DFT results

Crystal & Symmetry & Functional & Result \\
\hline
ordered Sr0.5Ca0.5O2 & No. 13 & HSE06 hybrid DFT & mean distance from Sr to its 8 nearest neighbours 2.531 Å; mean distance from Ca to its 8 nearest neighbours 2.431 Å \\
barium strontium copper oxide (Ba2SrCu3O6) & No. 12 & r2SCAN meta-GGA & mean distance from Sr to its 8 nearest neighbours 2.658 Å; mean distance from Ba to its 8 nearest neighbours 2.736 Å \\